Calculated properties

## one In atom adsorbed on a freestanding 1H-MoS2 monolayer bearing one upper-surface V_S, at 2% biaxial tension, relaxed adsorption geometry, approach from above
r2SCAN+rVV10 results
Bader charge on the In atom: 0.52 e
site-projected moment of In (Hirshfeld scheme): 0.03 μB
total magnetic moment: 1 μB
shortest In-S distance: 3.31 angstrom
shortest In-Mo distance: 3.39 angstrom

## In atom dissolved interstitially in amorphous HfO2, q = +3, ensemble mean over amorphous models, lowest-energy site in each
r2SCAN results
remark: a learned potential made the glass
Bader charge on the In atom: 1.96 e
total magnetic moment: 0.0 μB

## Ru(0001), with a full layer of H in fcc hollows, In atom (in a molecule with no bond to the surface; bonded to 3 C) of intact adsorbed InMe3, coverage 0.99 per nm²
r2SCAN on r2SCAN+rVV10 geometries results
remark: a charge-transfer final state, so the main line may lie higher
atoms-in-molecules (AIM) charge on In with the core vacancy present and its charge counted: 1.43 e
number of electrons gained by the adsorbate on core-hole formation from Bader analysis, which overestimates the charge transfer: 0.44

## In atom dissolved interstitially in amorphous LaAlO3, q = 0, ensemble mean over amorphous models, lowest-energy site in each
r2SCAN results
remark: a learned potential made the glass; charge or spin leaves the guest in some cells
Bader charge on the In atom: 0.51 e
total magnetic moment: 1 μB